Computed values

Ga3BNAs3 (Cm); PET-OMat-S (machine-learned potential); lowest optical phonon frequency at Γ (imaginary shown as negative): 55.35 cm⁻¹
ScAuIn (P-62m); PET-OMat-S (machine-learned potential); lowest optical phonon frequency at Γ (imaginary shown as negative): 60.00 cm⁻¹